Calculated properties

caesium tungstate in No. 164
functional: r2SCAN meta-GGA
computed E_g: 5.30 eV

NaSrSb in No. 194
functional: r2SCAN meta-GGA
formation energy from the elements: -0.97 eV/atom